DFT results

1. YVMnSi2 (space group I-4m2): r2SCAN CIELAB lightness L* 76, CIELAB a* 0.00, colour coordinate b* 5, chroma in the CIE L*a*b* colour space 5
2. YCo2BP (space group I4mm): r2SCAN CIELAB lightness L* 75, CIELAB a* -5, colour coordinate b* 11, chroma in the CIE L*a*b* colour space 12
3. PdAu2Zn4 (space group Cmmm): r2SCAN CIELAB lightness L* 89, CIELAB a* 0.00, colour coordinate b* 16, chroma in the CIE L*a*b* colour space 16
4. Ca2Ni4GeSi (space group P-3m1): r2SCAN CIELAB lightness L* 73, CIELAB a* 7, colour coordinate b* -5, chroma in the CIE L*a*b* colour space 9
5. YPd6Au2 (space group P42/mnm): r2SCAN CIELAB lightness L* 77, CIELAB a* 0.00, colour coordinate b* 5, chroma in the CIE L*a*b* colour space 5
6. SrInAlGe2 (space group P3m1): r2SCAN CIELAB lightness L* 75, CIELAB a* 2, colour coordinate b* -6, chroma in the CIE L*a*b* colour space 6
7. Mg4Sn5 (space group I4/mmm): r2SCAN CIELAB lightness L* 92, CIELAB a* -1, colour coordinate b* -2, chroma in the CIE L*a*b* colour space 3
8. Mg3Cu2Ga9 (space group Immm): r2SCAN CIELAB lightness L* 87, CIELAB a* 0.00, colour coordinate b* -3, chroma in the CIE L*a*b* colour space 3